| formula | symmetry | method | σ_abs/V for a small spherical nanoparticle in water at λ = 400–700 nm [μm²/μm³] | σ_abs/V for a small spherical nanoparticle in water at λ = 700–1350 nm [μm²/μm³] |
|---|---|---|---|---|
| IrSr2O3 | No. 71 | r²SCAN | 26 | 2.0 |
| ZnNi4La | No. 216 | r²SCAN | 18 | 3.9 |